Simulation summary

Crystal	Method	Remark	ΔE$_{rxn}$ (species adsorbed separately) [eV]
the reaction SiH* → H* + Si* on Ru(0001)	rev-vdW-DF2	not checked against measurements	-0.24
dissociation of adsorbed BCl into adsorbed B and Cl on Mo(110)	r2SCAN+rVV10//rev-vdW-DF2	not checked against measurements	-0.87